PBEsol predicts that Ta6Ni7 (R-3m) has a bulk modulus of 238 GPa.
r²SCAN gives the (100) surface plane of Co5Nb (Cmmm) (3.6 Å thick layer) a mean distance to the nearest neighbour of 2.412 Å, a distance between the film's outermost nuclei of 2.288 Å and a shortest distance between two atoms of 2.339 Å.
HSE06 gives the (010) surface of Ca4AuAgN2 (Amm2) (5.3 Å film) a calculated band gap of 0.00 eV.
HSE12s predicts that the (100) surface plane of SbTeSe (C2/m) (6.3 Å thick layer) has a work function of 5.59 eV.
PBEsol gives Mn_{Ti} (site 2 of 3) in Ti10Ge7 (P-31m) (site fraction 1/20) a density of states within about 0.4 eV of the Fermi level of 0.708 states/eV per atom, a spin polarisation near the Fermi level of 2.73 %, a net spin moment of the cell of 1.472 μB and a largest spin moment on one atom of 1.735 μB.
r²SCAN predicts that the (10-10) surface plane of Zn2Cd3MgS6 (P31m) (6.0 Å thick layer) has an electron affinity of 3.59 eV.
r²SCAN gives neutral B_{i} in Al2Mg6Sr (P4/mmm) (periodic cell with 72 atoms) a density of states within about 0.4 eV of the Fermi level of 0.392 states/eV per atom.
vdW-DF2 predicts that HgCu2SiTe2S2 (Fmm2) has an energy of mixing from Cu2HgSiTe4 and Cu2HgSiS4 in the I-42m structure of 31.76 meV/atom.